{"compound": "Os3PdPtRu5", "space_group": "R3m, No. 160", "method": "DFT-r2SCAN", "net spin moment [μB/atom]": 0.00}
{"compound": "Pd3Zn23", "space_group": "R3m, No. 160", "method": "DFT-r2SCAN", "net spin moment [μB/atom]": 0.00}
{"compound": "NiPtP6", "space_group": "C2/m", "method": "DFT-r2SCAN", "net spin moment [μB/atom]": 0.00}
{"compound": "AuLi5O4", "space_group": "C2/m, No. 12", "method": "DFT-r2SCAN", "net spin moment [μB/atom]": 0.00}